{"compound": "splitting of the silicon model compound SiH(SiH3)2-SiH3 at the Si-Si bond by the NH2O⁻ anion in water", "system": "3 extra explicit H2O, [etchant] = 1 M, associative alternative to the lowest pathway found", "method": "PBE0-D3(BJ)/SMD//B3LYP-D4", "remark": "this method missed its lab check", "ΔG‡ at 25 °C (maximum rise in G from the reactants or any prior minimum) [kJ/mol]": 88.2}
{"compound": "the aqueous cleavage of the Si-Si bond of SiH2(SiH3)-SiH3 (a cluster model of silicon) by OH⁻ with N(CH3)4⁺", "system": "3 further explicit waters, etchant at 1 mol/L, its parts already together, associative path", "method": "r2SCAN-D4/SMD//B3LYP-D4", "remark": "this method missed its lab check", "ΔG‡ at 25 °C (maximum rise in G from the reactants or any prior minimum) [kJ/mol]": 59.7, "log10 of the Eyring rate constant per bond (s⁻¹) at 25 °C and 1 M preassociated etchant": 2.3}
{"compound": "aqueous-phase F⁻ attack that cleaves the Si–N bond of the SiN_x model cluster Si(NH2)(OH)2-NHSiH3", "system": "3 additional explicit H₂O, etchant at 1 mol L⁻¹, associative reaction path", "method": "ωB97M-V/C-PCM//B3LYP-D4", "remark": "this method missed its lab check; ωB97M-V's Si-N barriers are far below those from measured etch rates", "ΔG‡ at 25 °C (maximum rise in G from the reactants or any prior minimum) [kJ/mol]": 66.7, "log10 of the Eyring rate constant per bond (s⁻¹) at 25 °C and 1 M etchant": 1.1}
{"compound": "Ge-Ge bond cleavage by F⁻ in the germanium cluster model Ge(GeH3)2(OH)-GeH3 in water", "system": "with 3 extra water molecules treated explicitly, 1 mol L⁻¹ etchant, direct pathway involving no adduct", "method": "PBE0-D3(BJ)/SMD//B3LYP-D4", "remark": "this method missed its lab check; ωB97M-V's barriers for Ge and SiGe are far above those from measured etch rates", "ΔG‡ at 25 °C (maximum rise in G from the reactants or any prior minimum) [kJ/mol]": 129.1, "log10 of the Eyring rate constant per bond (s⁻¹) at 25 °C and 1 M etchant": -9.8}
{"compound": "aqueous cleavage of the Si-H bond of SiH(SiH3)2-H (a cluster model of silicon) by acid hydrolysis with H3O⁺", "system": "with 3 extra water molecules treated explicitly, 1 mol L⁻¹ etchant, direct pathway involving no adduct", "method": "LC-ωPBE-D3(BJ)/SMD//B3LYP-D4", "remark": "this method missed its lab check; probably too high, as the hydronium must stay beside the bond", "ΔG‡ at 25 °C (maximum rise in G from the reactants or any prior minimum) [kJ/mol]": 139.4, "log10 of the Eyring rate constant per bond (s⁻¹) at 25 °C and 1 M etchant": -11.6}
{"compound": "aqueous-phase reaction of H3PO4, aided by H3O⁺, with the silicon nitride model compound Si(OH)3-NH2 to break the Si–N bond", "system": "extra explicit H2O: 3, etchant: 1 mol/L, preassociated, mechanism: associative", "method": "ωB97M-V/SMD//B3LYP-D4", "remark": "this method missed its lab check; ωB97M-V's Si-N barriers are far below those from measured etch rates", "ΔG‡ at 25 °C (maximum rise in G from the reactants or any prior minimum) [kJ/mol]": 23.4, "log10 of the Eyring rate constant per bond (s⁻¹) at 25 °C and 1 M preassociated etchant": 8.7}
{"compound": "Sn(OH)3-NHSn(OH)3 + HF reaction in water (Sn–N cleavage, cluster model of an oxidized Sn nitride surface)", "system": "explicit solvation by 3 further H2O, 1 mol dm⁻³ etchant, mechanism in which the metal first coordinates the new ligand", "method": "ωB97M-V/C-PCM//B3LYP-D4", "remark": "this method missed its lab check; the metal has fewer neighbors than in many solids, so may react far more easily than its film; the metal may hold too few waters; ωB97M-V's barriers on metals are below measured ones; forms with a further bridge, which can be much lower, were left out", "ΔG‡ at 25 °C (maximum rise in G from the reactants or any prior minimum) [kJ/mol]": 53.7, "log10 of the Eyring rate constant per bond (s⁻¹) at 25 °C and 1 M etchant": 3.4}
{"compound": "the aqueous cleavage of the Si-C bond of Si(OH)3-CH2OH (a cluster model of a low-k film, as made or after a plasma) by HF", "system": "3 further explicit waters, etchant at 1 mol/L, an alternative to the lowest path found, associative path", "method": "ωB97M-V/SMD//B3LYP-D4", "remark": "this method missed its lab check", "ΔG‡ at 25 °C (maximum rise in G from the reactants or any prior minimum) [kJ/mol]": 157.6}
{"compound": "the aqueous cleavage of the Si-H bond of Si(SiH3)(PH2)(OH)-H (a cluster model of silicon with phosphorus) by HF", "system": "3 further explicit waters, etchant at 1 mol/L, associative path", "method": "ωB97M-V/C-PCM//B3LYP-D4", "remark": "this method missed its lab check", "ΔG‡ at 25 °C (maximum rise in G from the reactants or any prior minimum) [kJ/mol]": 69.6, "log10 of the Eyring rate constant per bond (s⁻¹) at 25 °C and 1 M etchant": 0.6}
{"compound": "Si wet-etch reaction in which two HF molecules cleave the Si-Si bond of the model cluster Si(SiH3)(OH)2-SiH3 in water", "system": "associative mechanism, not the lowest pathway located, 3 additional explicit waters, preformed etchant complex at 1 mol/L", "method": "ωB97M-V/C-PCM//B3LYP-D4", "remark": "this method missed its lab check", "ΔG‡ at 25 °C (maximum rise in G from the reactants or any prior minimum) [kJ/mol]": 91.4}
{"compound": "oxidation of the Si–Si bond in the silicon cluster model SiH2(OH)-Si(SiH3)3 by HO2⁻ in aqueous solution", "system": "stepwise oxidation mechanism, 3 additional explicit waters, etchant concentration 1 mol/L", "method": "LC-ωPBE-D3(BJ)/SMD//B3LYP-D4", "remark": "this method missed its lab check", "ΔG‡ at 25 °C (maximum rise in G from the reactants or any prior minimum) [kJ/mol]": 50.5, "log10 of the Eyring rate constant per bond (s⁻¹) at 25 °C and 1 M etchant": 3.9}
{"compound": "hydrolytic cleavage of the silicon–oxygen bond of the SiO2 model compound SiF3-OSiH3 facilitated by aqueous NH3", "system": "3 additional explicit H₂O, etchant at 1 mol L⁻¹, associative reaction path", "method": "ωB97M-V/C-PCM//B3LYP-D4", "remark": "this method missed its lab check", "ΔG‡ at 25 °C (maximum rise in G from the reactants or any prior minimum) [kJ/mol]": 69.2, "log10 of the Eyring rate constant per bond (s⁻¹) at 25 °C and 1 M etchant": 0.7}
{"compound": "the aqueous cleavage of the Si-O bond of Si(OSiH3)(CH3)2-OSiH3 (a cluster model of a low-k organosilicate) by OH⁻", "system": "3 further explicit waters, etchant at 1 mol/L, associative path", "method": "LC-ωPBE-D3(BJ)/SMD//B3LYP-D4", "remark": "this method missed its lab check", "ΔG‡ at 25 °C (maximum rise in G from the reactants or any prior minimum) [kJ/mol]": 72.9, "log10 of the Eyring rate constant per bond (s⁻¹) at 25 °C and 1 M etchant": 0.0}
{"compound": "Si–H bond oxidation by peracetic acid (PAA) in water for the Si(SiH3)(SnH3)(OH)-H cluster model of SiGeSn", "system": "concerted oxidation pathway, an alternative to the lowest one located, 3 additional explicit waters, etchant concentration 1 mol/L", "method": "LC-ωPBE-D3(BJ)/SMD//B3LYP-D4", "remark": "this method missed its lab check", "ΔG‡ at 25 °C (maximum rise in G from the reactants or any prior minimum) [kJ/mol]": 149.1}
{"compound": "cleavage of the Ta-N bond by aqueous F⁻ in the TaO(OH)2-NHTaO(OH)2 cluster model of an oxidized Ta nitride surface", "system": "explicit solvation by 3 further H2O, 1 mol dm⁻³ etchant, mechanism in which the metal first coordinates the new ligand", "method": "r2SCAN-D4/SMD//B3LYP-D4", "remark": "this method missed its lab check; the metal has fewer neighbors than in many solids, so may react far more easily than its film; the metal may hold too few waters; ωB97M-V's barriers on metals are below measured ones; forms with a further bridge, which can be much lower, were left out", "ΔG‡ at 25 °C (maximum rise in G from the reactants or any prior minimum) [kJ/mol]": 44.5, "log10 of the Eyring rate constant per bond (s⁻¹) at 25 °C and 1 M etchant": 5.0}
{"compound": "aqueous cleavage of the Si-O bond of Si(OH)3-OAl(OH)3⁻ (a cluster model of a silicate of Al) by HF", "system": "3 extra explicit H2O, [etchant] = 1 M, associative alternative to the lowest pathway found", "method": "PBE0-D3(BJ)/SMD//B3LYP-D4", "remark": "this method missed its lab check; the metal has fewer neighbors than in many solids, so may react far more easily than its film; the metal may hold too few waters; forms with a further bridge, which can be much lower, were left out", "ΔG‡ at 25 °C (maximum rise in G from the reactants or any prior minimum) [kJ/mol]": 77.2}
{"compound": "the aqueous cleavage of the Si-O bond of SiF3-OSi(OH)3 (a cluster model of SiO2) by F⁻", "system": "3 further explicit waters, etchant at 1 mol/L, associative path", "method": "r2SCAN-D4/SMD//B3LYP-D4", "remark": "this method missed its lab check", "ΔG‡ at 25 °C (maximum rise in G from the reactants or any prior minimum) [kJ/mol]": 31.6, "log10 of the Eyring rate constant per bond (s⁻¹) at 25 °C and 1 M etchant": 7.3}
{"compound": "the aqueous cleavage of the Ge-H bond of GeH(GeH3)2-H (a cluster model of germanium) by HO2⁻ (keeping its O-O bond)", "system": "3 further explicit waters, etchant at 1 mol/L, direct path with no adduct", "method": "PBE0-D3(BJ)/SMD//B3LYP-D4", "remark": "this method missed its lab check; ωB97M-V's barriers for Ge and SiGe are far above those from measured etch rates", "ΔG‡ at 25 °C (maximum rise in G from the reactants or any prior minimum) [kJ/mol]": 118.5, "log10 of the Eyring rate constant per bond (s⁻¹) at 25 °C and 1 M etchant": -8.0}
{"compound": "aqueous cleavage of the Si-Si bond of Si(OH)-Si under the dimer of a nine-atom cage cut from Si(100) and capped with H (a cluster model of silicon) by F⁻", "system": "3 additional explicit H₂O, etchant at 1 mol L⁻¹, associative reaction path", "method": "PBE0-D3(BJ)/SMD//B3LYP-D4", "remark": "this method missed its lab check", "ΔG‡ at 25 °C (maximum rise in G from the reactants or any prior minimum) [kJ/mol]": 56.8, "log10 of the Eyring rate constant per bond (s⁻¹) at 25 °C and 1 M etchant": 2.8}
{"compound": "OH⁻ attack on a Si(OH)F2-OSi(OH)3 cluster representing SiO2 with Si–O bond rupture in aqueous medium", "system": "3 additional explicit H₂O, etchant at 1 mol L⁻¹, associative reaction path", "method": "PBE0-D3(BJ)/SMD//B3LYP-D4", "remark": "this method missed its lab check", "ΔG‡ at 25 °C (maximum rise in G from the reactants or any prior minimum) [kJ/mol]": 53.0, "log10 of the Eyring rate constant per bond (s⁻¹) at 25 °C and 1 M etchant": 3.5}
{"compound": "acid hydrolysis of the Si–N bond in the SiCN cluster model Si(CH3)2(NH2)-NHSiH3 by aqueous H3O⁺", "system": "3 additional explicit H₂O, etchant at 1 mol L⁻¹, associative reaction path", "method": "LC-ωPBE-D3(BJ)/SMD//B3LYP-D4", "remark": "this method missed its lab check; ωB97M-V's Si-N barriers are far below those from measured etch rates", "ΔG‡ at 25 °C (maximum rise in G from the reactants or any prior minimum) [kJ/mol]": 48.1, "log10 of the Eyring rate constant per bond (s⁻¹) at 25 °C and 1 M etchant": 4.4}
{"compound": "hydrolytic cleavage of the silicon–oxygen bond of the SiO2 model compound Si(OH)3-OSi(OH)3 facilitated by aqueous NH3", "system": "3 additional explicit H₂O, etchant at 1 mol L⁻¹, associative reaction path", "method": "ωB97M-V/SMD//B3LYP-D4", "remark": "this method missed its lab check", "ΔG‡ at 25 °C (maximum rise in G from the reactants or any prior minimum) [kJ/mol]": 53.9, "log10 of the Eyring rate constant per bond (s⁻¹) at 25 °C and 1 M etchant": 3.4, "log_10 of the per-bond second-order Eyring rate constant (M⁻¹ s⁻¹) at 25 °C in the dilute limit": 3.4}
{"compound": "the aqueous cleavage of the Si-O bond of Si(OSiH3)F2-OSiH3 (a cluster model of SiO2) by water (helped by F⁻)", "system": "3 further explicit waters, etchant at 1 mol/L, associative path", "method": "ωB97M-V/C-PCM//B3LYP-D4", "remark": "this method missed its lab check", "ΔG‡ at 25 °C (maximum rise in G from the reactants or any prior minimum) [kJ/mol]": 41.5, "log10 of the Eyring rate constant per bond (s⁻¹) at 25 °C and 1 M etchant": 5.5}
{"compound": "aqueous Si–H cleavage reaction between H3PO4 and Si(OSiH3)3-H (a molecular model of the native oxide layer on Si)", "system": "3 additional explicit H₂O, etchant at 1 mol L⁻¹, associative reaction path", "method": "r2SCAN-D4/SMD//B3LYP-D4", "remark": "this method missed its lab check", "ΔG‡ at 25 °C (maximum rise in G from the reactants or any prior minimum) [kJ/mol]": 87.0, "log10 of the Eyring rate constant per bond (s⁻¹) at 25 °C and 1 M etchant": -2.4}